compound & symmetry & functional & result \\
\hline
KMn$_{3}$AsTe$_{2}$ & Immm, orthorhombic & DFT (r2SCAN) & volume per atom 29.2 A^3/atom \\
AgCdO$_{2}$ & C2/m, monoclinic & DFT (r2SCAN) & D$_{calc}$ 8.05 g/cc; energy relative to the most stable decomposition products 6 meV atom⁻¹; atomization energy per atom 3.11 eV/atom \\